Simulation summary

formula; system; method; Cl-Zr distance of the newly formed bond in the product [Å]
β-ZrF4 (-111) facet; ligand transfer F* + SOCl2 → Cl* + SOFCl, which hands Cl to a top Zr atom (originally bonded to 6 F), periodic surface cell, 1.80 nm² in area; r²SCAN+rVV10; 2.45